Langmuir–Hinshelwood step CoCl2(a) + Al(a) → AlCl(a) + CoCl(a) on the Al/Co-terminated (110) face of CoAl
functional: harmonic transition-state theory on r2SCAN+rVV10//rev-vdW-DF2
remark: the same calculation in rev-vdW-DF2 missed its lab check on barriers; the energy of spin polarization is rev-vdW-DF2's; the saddle is only one stage's, and another may be higher; a lower minimum lies just before the saddle; DFT didn't follow the whole path; the slab's lower magnetic state isn't used
lg(kf/s⁻¹) at 200 °C, site-normalised, unit coverages: 11.6
lg(kf/s⁻¹) at 300 °C, site-normalised, unit coverages: 11.8
lg(kf/s⁻¹) at 400 °C, site-normalised, unit coverages: 12.0

the reaction MoOBr3* → MoOBr2* + Br* on Mo/Si-terminated tetragonal MoSi2(110)
functional: harmonic transition-state theory on optB88-vdW//rev-vdW-DF2
remark: the same calculation in rev-vdW-DF2 missed its lab check on barriers
base-10 logarithm of the forward reaction rate constant in s⁻¹ at 200 °C: 10.3
base-10 logarithm of the forward reaction rate constant in s⁻¹ at 300 °C: 10.7
base-10 logarithm of the forward reaction rate constant in s⁻¹ at 400 °C: 11.0
log₁₀(k_−1/s⁻¹), reverse step, per site with θ = 1 for each reacting adsorbate, T = 300 °C: 10.9

SiCl2SiCl3(a) → SiCl3(a) + SiCl2(a), CoSi(100), Co/Si termination
functional: harmonic transition-state theory on RPBE//rev-vdW-DF2
remark: an adsorbate has partly split; the saddle has no imaginary mode on a rigid slab; the barrier may be far too high, as the path may not begin at the reactant's lowest pose
base-10 logarithm of the forward reaction rate constant in s⁻¹ at 200 °C: 9.7
base-10 logarithm of the forward reaction rate constant in s⁻¹ at 300 °C: 10.3
base-10 logarithm of the forward reaction rate constant in s⁻¹ at 400 °C: 10.7

bond scission of adsorbed SiF2CH3 that gives SiFCH3* and F* on molybdenum (110)
functional: harmonic transition-state theory on optB88-vdW//rev-vdW-DF2
remark: the same calculation in rev-vdW-DF2 missed its lab check on barriers
base-10 logarithm of the forward reaction rate constant in s⁻¹ at 200 °C: 7.5
base-10 logarithm of the forward reaction rate constant in s⁻¹ at 300 °C: 8.5
base-10 logarithm of the forward reaction rate constant in s⁻¹ at 400 °C: 9.2
log₁₀(k_−1/s⁻¹), reverse step, per site with θ = 1 for each reacting adsorbate, T = 300 °C: 10.4

BF* + * → B* + F* on Ir(111), with * a surface site
functional: harmonic transition-state theory on RPBE//rev-vdW-DF2
base-10 logarithm of the forward reaction rate constant in s⁻¹ at 200 °C: -16.9
base-10 logarithm of the forward reaction rate constant in s⁻¹ at 300 °C: -11.8
base-10 logarithm of the forward reaction rate constant in s⁻¹ at 400 °C: -8.1
log₁₀(k_−1/s⁻¹), reverse step, per site with θ = 1 for each reacting adsorbate, T = 300 °C: 7.8

reaction Ti(C6H6)* → Ti* + C6H6* on Si-terminated C49-TiSi2(021) (axes a < c < b)
functional: harmonic transition-state theory on r2SCAN+rVV10//rev-vdW-DF2
remark: the same calculation in rev-vdW-DF2 missed its lab check on barriers; only an estimate, as no saddle converged
base-10 logarithm of the forward reaction rate constant in s⁻¹ at 200 °C: -10.6
base-10 logarithm of the forward reaction rate constant in s⁻¹ at 300 °C: -6.3
base-10 logarithm of the forward reaction rate constant in s⁻¹ at 400 °C: -3.3
log₁₀(k_−1/s⁻¹), reverse step, per site with θ = 1 for each reacting adsorbate, T = 300 °C: 8.4

AlBr* + H* → Al* + HBr* on Al/Sc-terminated Al3Sc(111)
functional: harmonic transition-state theory on RPBE//rev-vdW-DF2
remark: only an estimate, as no saddle converged
lg(kf/s⁻¹) at 200 °C, site-normalised, unit coverages: -6.0
lg(kf/s⁻¹) at 300 °C, site-normalised, unit coverages: -2.4
lg(kf/s⁻¹) at 400 °C, site-normalised, unit coverages: 0.2

reaction MoH(NH3)Cp2* → MoH(NH2)Cp2* + H* on Mo/N-terminated β-Mo2N(001)
functional: harmonic transition-state theory on r2SCAN+rVV10//rev-vdW-DF2
remark: the same calculation in rev-vdW-DF2 missed its lab check on barriers
base-10 logarithm of the forward reaction rate constant in s⁻¹ at 200 °C: -1.5
base-10 logarithm of the forward reaction rate constant in s⁻¹ at 300 °C: 0.8
base-10 logarithm of the forward reaction rate constant in s⁻¹ at 400 °C: 2.5
log₁₀(k_−1/s⁻¹), reverse step, per site with θ = 1 for each reacting adsorbate, T = 300 °C: -5.7

surface reaction CpH(ads) → Cp(ads) + H(ads) on IrAl(110) with Al/Ir termination
functional: harmonic transition-state theory on RPBE//rev-vdW-DF2
base-10 logarithm of the forward reaction rate constant in s⁻¹ at 200 °C: 2.8
base-10 logarithm of the forward reaction rate constant in s⁻¹ at 300 °C: 4.6
base-10 logarithm of the forward reaction rate constant in s⁻¹ at 400 °C: 5.9
log₁₀(k_−1/s⁻¹), reverse step, per site with θ = 1 for each reacting adsorbate, T = 300 °C: 3.8
log10 of the reaction probability per gas-surface collision at 300 °C: -7.2

reaction Ru(hfac)2* → Ru(CF3C(O)CC(CF3)O)(hfac)* + H* on Ru(0001), hfac: hexafluoroacetylacetonate
functional: harmonic transition-state theory on optB88-vdW//rev-vdW-DF2
remark: the same calculation in rev-vdW-DF2 missed its lab check on barriers
base-10 logarithm of the forward reaction rate constant in s⁻¹ at 200 °C: 0.4
base-10 logarithm of the forward reaction rate constant in s⁻¹ at 300 °C: 2.8
base-10 logarithm of the forward reaction rate constant in s⁻¹ at 400 °C: 4.5
log₁₀(k_−1/s⁻¹), reverse step, per site with θ = 1 for each reacting adsorbate, T = 300 °C: 2.9

surface step CH3NH2(ads) → CH3(ads) + NH2(ads) on CsCl-structured RuSi(110) with mixed Ru/Si termination
functional: harmonic transition-state theory on rev-vdW-DF2
remark: this method missed its lab check on barriers
base-10 logarithm of the forward reaction rate constant in s⁻¹ at 200 °C: -10.0
base-10 logarithm of the forward reaction rate constant in s⁻¹ at 300 °C: -6.0
base-10 logarithm of the forward reaction rate constant in s⁻¹ at 400 °C: -3.2
log₁₀(k_−1/s⁻¹), reverse step, per site with θ = 1 for each reacting adsorbate, T = 300 °C: -3.4
log10 of the reaction probability per gas-surface collision at 300 °C: -13.3

the reaction cyclo[C(CHC)CCCHCH]* → cyclo[CCCCHCH]* + CHC* on Al-terminated RuAl(100)
functional: harmonic transition-state theory on optB88-vdW//rev-vdW-DF2
remark: the same calculation in rev-vdW-DF2 missed its lab check on barriers
base-10 logarithm of the forward reaction rate constant in s⁻¹ at 200 °C: -4.2
base-10 logarithm of the forward reaction rate constant in s⁻¹ at 300 °C: -1.2
base-10 logarithm of the forward reaction rate constant in s⁻¹ at 400 °C: 0.9
log₁₀(k_−1/s⁻¹), reverse step, per site with θ = 1 for each reacting adsorbate, T = 300 °C: 7.2

reaction Al(CH3CH(CH2)CH3)3Cl* + TiCpCl2* → Al(CH3CH(CH2)CH3)2Cl* + Ti(CH3CH(CH2)CH3)CpCl2* on Al-terminated Al3Ti(110)
functional: harmonic transition-state theory on r2SCAN+rVV10//rev-vdW-DF2
remark: the same calculation in rev-vdW-DF2 missed its lab check on barriers; may include the slab's own magnetism; further bonds break past the saddle
lg(kf/s⁻¹) at 200 °C, site-normalised, unit coverages: -8.9
lg(kf/s⁻¹) at 300 °C, site-normalised, unit coverages: -5.3
lg(kf/s⁻¹) at 400 °C, site-normalised, unit coverages: -2.8
log₁₀(k_−1/s⁻¹), reverse step, per site with θ = 1 for each reacting adsorbate, T = 300 °C: -0.3

reaction H2* + Cl* → HCl* + H* on Al-terminated θ-CuAl2(001)
functional: harmonic transition-state theory on r2SCAN+rVV10//rev-vdW-DF2
remark: the same calculation in rev-vdW-DF2 missed its lab check on barriers
lg(kf/s⁻¹) at 200 °C, site-normalised, unit coverages: -4.1
lg(kf/s⁻¹) at 300 °C, site-normalised, unit coverages: -1.5
lg(kf/s⁻¹) at 400 °C, site-normalised, unit coverages: 0.2
log₁₀(k_−1/s⁻¹), reverse step, per site with θ = 1 for each reacting adsorbate, T = 300 °C: 13.1

dissociation of adsorbed AlCl2I into adsorbed AlClI and an adsorbed Cl atom on Al-terminated γ-TiAl(110)
functional: harmonic transition-state theory on r2SCAN+rVV10//rev-vdW-DF2
remark: the same calculation in rev-vdW-DF2 missed its lab check on barriers; the slab's lower magnetic state isn't used
base-10 logarithm of the forward reaction rate constant in s⁻¹ at 200 °C: 10.4
base-10 logarithm of the forward reaction rate constant in s⁻¹ at 300 °C: 10.8
base-10 logarithm of the forward reaction rate constant in s⁻¹ at 400 °C: 11.1
log₁₀(k_−1/s⁻¹), reverse step, per site with θ = 1 for each reacting adsorbate, T = 300 °C: 11.7
log10 of the reaction probability per gas-surface collision at 300 °C: 0.0

HN(CH3)2* → N(CH3)2* + H* on Al/Rh-terminated RhAl(110)
functional: harmonic transition-state theory on r2SCAN+rVV10//rev-vdW-DF2
remark: the same calculation in rev-vdW-DF2 missed its lab check on barriers
base-10 logarithm of the forward reaction rate constant in s⁻¹ at 200 °C: 4.0
base-10 logarithm of the forward reaction rate constant in s⁻¹ at 300 °C: 5.6
base-10 logarithm of the forward reaction rate constant in s⁻¹ at 400 °C: 6.7
log₁₀(k_−1/s⁻¹), reverse step, per site with θ = 1 for each reacting adsorbate, T = 300 °C: 4.4
log10 of the reaction probability per gas-surface collision at 300 °C: -1.4